Computed values

compound	functional	remark	activation energy (Ea) relative to the adsorbed reactant state [eV]
Ru(CH3C(CH2)CH3)Cl(CO)3(ad) → RuCl(CO)3(ad) + CH3C(CH2)CH3(ad) on RuAl(110) (Al/Ru termination)	rev-vdW-DF2	this method missed its lab check; a ligand is bound by another atom than usual; the barrier may be far too high, as the path may not begin at the reactant's lowest pose	1.34